ωB97X-D3(BJ) run on gaseous Fe(NO), name: nitrosyliron (remark: a ground state's spin is unsure) finished: Fe–N distance = 1.791 Å
ωB97X-D3(BJ) run on gaseous Fe(NO)2⁺, doublet, cation of: dinitrosyliron finished: centre-to-ligand Fe–N distance = 1.753 Å, N–Fe–N interatomic angle = 125 deg